| Crystal | Symmetry | Theory | Remark | Energy of mixing from La2PtCu3 and La2PtAg3 in the Pmm2 structure [meV/atom] |
|---|---|---|---|---|
| La4Pt2Cu5Ag | Fmm2 | HISS | doubtful: the cell and its end members may not have kept one structure | 0.631 |
| La4Pt2CuAg5 | Fmm2 | WC | doubtful: it includes the strain energy of another functional's geometry | 19.29 |
| La4Pt2Cu3Ag3 | Fmm2 | DFT (PBEsol) | doubtful: the cell and its end members may not have kept one structure | 16.97 |